Ti2Ni3Si [P63/mmc, #194]
functional: DFT-PBE
E_form: -0.62 eV atom⁻¹

BaO2 [P63/mmc]
functional: DFT (r2SCAN)
E_form: -2.03 eV atom⁻¹
experiment: BaO2 (I4/mmm): formation enthalpy = -634.3 kJ/mol (single crystal, 298 K)

Zr5CuSb3 [P63/mcm, #193]
functional: DFT (r2SCAN)
E_form: -0.78 eV atom⁻¹

Ba7Fe2O10 [I4/mmm]
functional: r2SCAN+U
E_form: -2.62 eV atom⁻¹

La2NBr3 [Ibam, #72]
functional: DFT (r2SCAN)
E_form: -2.22 eV atom⁻¹

tetragonal Ag2CdI4 [I-42m, #121]
functional: HSEsol
E_form: -0.51 eV atom⁻¹

Mo3Te4 [R-3]
functional: r2SCAN+D4
E_form: -0.30 eV atom⁻¹

orthorhombic LaVO3
functional: r2SCAN+U
E_form: -3.27 eV atom⁻¹